Computed values

- gaseous SnC2H6S, the monomer of Sn3(Me)6S3, from the crystal with space group P43212, 4 formula units per primitive cell: rev-vdW-DF2 lowest vibrational frequency in the harmonic approximation 41 cm^-1
- gaseous Al2(NEt2)2H4, from the crystal structure (P21/c, Z = 2, primitive cell): rev-vdW-DF2 lowest vibrational frequency in the harmonic approximation 8 cm^-1